DFT results

formula  system  functional  remark  result
clean TiN(100)  reaction MoO2Cl2 → MoO2Cl* + Cl* at a full inhibitor layer of 1,2,4-triazole (bound by triazole → C2H2N3* + ½ H2; 5.6 per nm²), 1.78 nm² cell  optB88-vdW//r2SCAN+rVV10  not checked against measurements  saddle-point energy relative to the isolated reactants 0.92 eV; activation energy from the adsorbed state 1.91 eV; increase in TS energy caused by the inhibitor, relative to the uninhibited surface, each at its best site 4.40 eV; ΔE_rxn (separated reactants → adsorbed products) -0.42 eV
amorphous SiO₂ surface with an OH density of 4.1 nm⁻²  reaction [CO2]H* + RuO4 → [CO2]ORuO2(OH)* at a full inhibitor layer of HCOOH (bound by HCOOH + OH* → CHO2* + H2O; 4.1 per nm²), less one molecule per cell,, 1.45 nm² cell  rev-vdW-DF2//r2SCAN+rVV10  not checked against measurements; one patch of a glass that a learned potential made; the reference layer relaxed to a lower form; the slab has a lower form  saddle-point energy relative to the isolated reactants 0.28 eV; activation energy from the adsorbed state 0.77 eV; ΔE_rxn (separated reactants → adsorbed products) -1.36 eV
pristine Cu(111)  reaction [C8H20NSi]* + HfCp(NMe2)3 → NMe2* + [C8H20NSi]Hf(C5H5)(NMe2)2* (HfCp(NMe2)3 = (cyclopentadienyl)tris(dimethylamido)hafnium) at a full inhibitor layer of butyl(dimethylamino)dimethylsilane (bound by SiMe2(nBu)(NMe2) → SiC8H20N* + ½ H2; 1.3 per nm²), less one molecule per cell,, 1.48 nm² cell  optB88-vdW//r2SCAN+rVV10  not checked against measurements; from a constrained structure, not a true saddle  saddle-point energy relative to the isolated reactants 1.44 eV; activation energy from the adsorbed state 2.85 eV
amorphous HfO₂ surface with an OH density of 6.7 nm⁻²  reaction O-H* + Hf(MeCp)2Me(OMe) → O-Hf(MeCp)2Me* + MeOH (Hf(MeCp)2Me(OMe) = methoxo(methyl)bis(methylcyclopentadienyl)hafnium) at a full inhibitor layer of bis(dimethylamino)dimethylsilane (bound by SiMe2(NMe2)2 + H* → SiC4H12N* + C2H7N; 1.7 per nm²), 1.19 nm² cell  rev-vdW-DF2//r2SCAN+rVV10  not checked against measurements; a surface atom is drawn up, over an unknown barrier; from a constrained structure, not a true saddle; one patch of a glass that a learned potential made  saddle-point energy relative to the isolated reactants 1.37 eV; activation energy from the adsorbed state 1.94 eV; increase in TS energy caused by the inhibitor, relative to the uninhibited surface, each at its best site 1.86 eV
pristine W(110)  reaction Hf(NEtMe)4 → C12H31HfN4* + H* (by C-H scission; Hf(NEtMe)4 = tetrakis(ethylmethylamido)hafnium) at a full inhibitor layer of (dimethylamino)trimethylsilane (bound by SiMe3(NMe2) → SiC5H14N* + ½ H2; 2.0 per nm²), 1.48 nm² cell  optB88-vdW//r2SCAN+rVV10  not checked against measurements; the inhibitors move aside, over an unknown barrier  saddle-point energy relative to the isolated reactants 0.39 eV; increase in TS energy caused by the inhibitor, relative to the uninhibited surface, each at its best site 3.11 eV; ΔE_rxn (separated reactants → adsorbed products) -0.64 eV
amorphous SiBCN with 8 at.% H (Si₂₈B₂₄N₅₄C₈H₁₀ model)  reaction B-C + H2 → B-H + H-C of one molecule with one B-C bond, at one 1.42 Å bond picked for a low product, with the attacked B bonded to 1 N and 1 C, and the leaving C to 1 B and 2 Si at angles of 117° and 125° to the bond  r2SCAN on r2SCAN+rVV10 geometries  barely checked against measurements; the glass is a bond-switching model; other bonds change too; this glass's gap and easiest reactions may be those of defects; probably about 0.2 eV too low, to judge by coupled cluster on molecules; the attacked bond doesn't fully break  relative TS energy ΔETS (w.r.t. the gas-phase reactant and guest-free glass) 1.34 eV; transition-state energy above the molecule's lowest state beside the bond 1.42 eV
pristine Ru(0001)  reaction Hf(NMe2)4 → C8H23HfN4* + H* (by C-H scission; Hf(NMe2)4 = tetrakis(dimethylamido)hafnium) at a full inhibitor layer of benzaldehyde (bound by benzaldehyde → C7H5O* + ½ H2; 2.5 per nm²), less one molecule per cell,, 1.57 nm² cell  r2SCAN+rVV10  not checked against measurements  saddle-point energy relative to the isolated reactants -0.38 eV; activation energy from the adsorbed state 0.55 eV; increase in TS energy caused by the inhibitor, relative to the uninhibited surface, each at its best site 3.19 eV; ΔE_rxn (separated reactants → adsorbed products) -1.01 eV
bare Mo(110)  reaction [C6H12BO2]* + MoCl5 → Cl* + [C6H12BO2]MoCl4* at a full inhibitor layer of pinacolborane (bound by HBpin → BC6H12O2* + ½ H2; 2.6 per nm²), 1.54 nm² cell  r2SCAN+rVV10  not checked against measurements; from a constrained structure, not a true saddle  saddle-point energy relative to the isolated reactants 1.32 eV
amorphous Al₂O₃ surface with an OH density of 7.2 nm⁻²  reaction O-H* + MoF6 → O-MoF5* + HF at a full inhibitor layer of (dimethylamino)trimethylsilane (bound by SiMe3(NMe2) + H* → SiC3H9* + C2H7N; 2.7 per nm²), less one molecule per cell,, 1.11 nm² cell  HSE06-D3(BJ)//r2SCAN+rVV10  not checked against measurements; one patch of a glass that a learned potential made; the slab has a lower form  saddle-point energy relative to the isolated reactants -0.21 eV; activation energy from the adsorbed state 0.71 eV; increase in TS energy caused by the inhibitor, relative to the uninhibited surface, each at its best site 1.06 eV; ΔE_rxn (separated reactants → adsorbed products) -1.69 eV; net reaction energy with reactants and products at infinite separation -1.36 eV
Cu₂O(100) slab with 5.6 bridge-bonded OH per nm² (native Cu oxide model)  reaction [C2H5O]* + MoCl5 → Cl* + [C2H5O]MoCl4 at a full inhibitor layer of ethanol (bound by EtOH + OH* → C2H5O* + H2O; 5.6 per nm²), less one molecule per cell,, 1.43 nm² cell  r2SCAN+rVV10  not checked against measurements; from a constrained structure, not a true saddle  saddle-point energy relative to the isolated reactants -1.35 eV; activation energy from the adsorbed state 0.58 eV
pristine Co(0001)  reaction Ru(EtCp)2 → C14H17Ru* + H* (by C-H scission; Ru(EtCp)2 = bis(ethylcyclopentadienyl)ruthenium) at a full inhibitor layer of acetylacetone (enol) (bound by Hacac → C5H7O2* + ½ H2; 2.7 per nm²), 1.47 nm² cell  rev-vdW-DF2//r2SCAN+rVV10  not checked against measurements; the inhibitors move aside, over an unknown barrier  saddle-point energy relative to the isolated reactants 1.98 eV; activation energy from the adsorbed state 2.64 eV; increase in TS energy caused by the inhibitor, relative to the uninhibited surface, each at its best site 2.36 eV; ΔE_rxn (separated reactants → adsorbed products) 0.79 eV
amorphous Si₃N₄ with surface densities of 4.3 NH₂ and 4.3 NH per nm²  reaction Mo(CO)6 → MoC6O6(NH2)* (in which the surface's Si-N bond parts, with what it took from the surface in brackets) at a full inhibitor layer of methanesulfonic acid (bound by MeSO3H + NH2* → CH3SO3* + NH3; 3.4 per nm²), less one molecule per cell,, 1.16 nm² cell  HSE06-D3(BJ)//r2SCAN+rVV10  not checked against measurements; its edge-sharing tetrahedra may be unusually reactive; one patch of a glass that a learned potential made; the slab has a lower form  saddle-point energy relative to the isolated reactants 1.29 eV; activation energy from the adsorbed state 2.06 eV; increase in TS energy caused by the inhibitor, relative to the uninhibited surface, each at its best site 0.41 eV; ΔE_rxn (separated reactants → adsorbed products) 0.16 eV
amorphous Si₄₀C₄₄H₆₀ (SiC:H, [H] = 42 at.%)  reaction Si-C + HF → Si-F + H-C of one molecule with one Si-C bond, at one 1.9 Å bond picked for a low transition state, with the attacked Si bonded to 4 C, and the leaving C to 4 Si at angles of 86°, 121° and 122° to the bond  r2SCAN on r2SCAN+rVV10 geometries  barely checked against measurements; the glass is a bond-switching model; probably about 0.2 eV too low, to judge by coupled cluster on molecules  relative TS energy ΔETS (w.r.t. the gas-phase reactant and guest-free glass) 0.66 eV; transition-state energy above the molecule's lowest state beside the bond 0.93 eV
HfSiO₄ (amorphous)  reaction Si-O + H2 → Si-H + H-O of one molecule with one Si-O bond, at one 1.65 Å bond picked as typical, with the attacked Si bonded to 4 O, and the leaving O to 1 Si and 2 Hf at angles of 95° and 127° to the bond  r2SCAN+rVV10  barely checked against measurements; a learned potential made the glass; other bonds change too; probably about 0.2 eV too low, to judge by coupled cluster on molecules; the search is unsure in glasses with a metal; a higher saddle may lie on the way  relative TS energy ΔETS (w.r.t. the gas-phase reactant and guest-free glass) 2.58 eV; transition-state energy above the molecule's lowest state beside the bond 2.66 eV
bare C54-TiSi₂(001) slab  reaction Mo(CO)6 → Mo(CO)5* + CO* (with further changes of bonds), 1.57 nm² cell  r2SCAN+rVV10  this method missed its lab check on barriers; other bonds change too; the slab has a lower form  saddle-point energy relative to the isolated reactants -2.67 eV
hydrogenated amorphous silicon carbon nitride (SiCN:H) with 39 at.% H (model composition Si₃₆N₂₂C₂₈H₅₄)  reaction Si-N + NH3 → Si-NH2 + H-N of one molecule with one Si-N bond, mean over 3 typical bonds  PBE0-D3(BJ) on r2SCAN+rVV10 geometries  barely checked against measurements; the glass is a bond-switching model; probably about 0.2 eV too low, to judge by coupled cluster on molecules; at some sites the attacked bond doesn't fully break; at some sites a higher saddle may lie on the way  relative TS energy ΔETS (w.r.t. the gas-phase reactant and guest-free glass) 2.30 eV; transition-state energy above the molecule's lowest state beside the bond 2.49 eV
bare WC(0001), ending in W  reaction [C6H5N]H* + Ru(EtCp)2 → [C6H5N]Ru(EtCp)* + EtCpH (Ru(EtCp)2 = bis(ethylcyclopentadienyl)ruthenium) at a full inhibitor layer of aniline (bound by aniline → C6H6N* + ½ H2; 3.4 per nm²), 0.88 nm² cell  optB88-vdW//r2SCAN+rVV10  not checked against measurements  saddle-point energy relative to the isolated reactants 0.72 eV; ΔE_rxn (separated reactants → adsorbed products) 0.05 eV; net reaction energy with reactants and products at infinite separation 1.71 eV
pristine Pt(111)  reaction MoO2Br2 → MoO2Br* + Br*, 1.07 nm² cell  RPBE//r2SCAN+rVV10  r2SCAN+rVV10 missed its lab check on barriers; its electronic state is in doubt  saddle-point energy relative to the isolated reactants 0.81 eV